{"compound": "Ba8AuN2", "space_group": "C2/m", "method": "r2SCAN+rVV10", "remark": "metallic, and in good metals electrons carry most of the heat", "bulk over shear modulus": 2.27, "longitudinal sound speed [km/s]": 1.80, "transverse sound speed [km/s]": 0.95, "mean sound speed [km/s]": 1.06, "Debye temperature [K]": 85, "minimum lattice thermal conductivity [W/(m K)]": 0.15}